DFT results

According to DFT (LDA), Heusler TiNi2In has a N(E) within ~0.4 eV of EF of 0.806 states/eV per atom.
According to DFT-r2SCAN, a magnesium-for-aluminum substitution (Mg(Al)) in CuGaAl4O8 in F-43m (1 in 8) has a N(E) within ~0.4 eV of EF of 0.208 states/eV per atom.
At the TPSS level, WHfTiVO8 in P2 shows a N(E) within ~0.4 eV of EF of 0.482 states/eV per atom, an electron spin polarization in an energy window around EF of 66.18 % and a maximum site-projected spin moment of 1.890 μB.
According to RPBE, Hf2SSe2Te in P3m1 (remark: doubtful) has a N(E) within ~0.4 eV of EF of 0.138 states/eV per atom.
According to DFT-PBE, a zirconium-for-titanium substitution (Zr(Ti)) in Ti2CoNiSi8 in Cmmm (1 in 4) has a N(E) within ~0.4 eV of EF of 0.377 states/eV per atom.
At the DFT-PBEsol level, B2 CoAl (remark: doubtful) shows a N(E) within ~0.4 eV of EF of 0.431 states/eV per atom.
At the DFT (LDA) level, epsilon-TiH2 in I4/mmm shows a N(E) within ~0.4 eV of EF of 0.386 states/eV per atom.
At the DFT-PBEsol level, a neutral germanium vacancy defect (Vac(Ge)) in Si4GeC3 in P-43m (32-atom cell) (remark: doubtful) shows a N(E) within ~0.4 eV of EF of 0.161 states/eV per atom.